{"formula": "SmZnPO", "sg": "R-3m", "xc": "r²SCAN", "bulk modulus [GPa]": 107}
{"formula": "MgAl2SiN4", "sg": "I-42m", "xc": "r²SCAN", "lattice thermal conductivity in its best direction at 300 K by the Boltzmann equation in r2SCAN [W/(m K)]": 125.68}
{"formula": "yttrium tungsten nitride YWN2", "sg": "P-1", "case": "temperature: 300, grain: 20", "xc": "Boltzmann equation in r²SCAN", "mean width of the phonons, as a share of their frequency, at 300 K by the Boltzmann equation in r2SCAN [%]": 0.70, "share of the lattice thermal conductivity that is tunnelling between modes at 300 K by the Boltzmann equation in r2SCAN [%]": 1.35}
{"formula": "CdAlSbTe", "sg": "R3m", "case": "(11-20) facet", "xc": "r²SCAN+rVV10", "surface energy [J/m2]": 0.53}